Computed values

Compound & Theory & Hirshfeld charge on the Mo in the first reactant [e] & H-N distance (reacting bond in the second reactant) [Å] & H-N Mayer bond order (reacting bond in the second reactant) \\
\hline
the gas-phase addition Mo((CH3)3CN)2Cl2 + NH3 → Mo((CH3)3CNH)((CH3)3CN)(NH2)Cl2 & ωB97X-D3(BJ) & 0.70 & 1.01 & 1.00 \\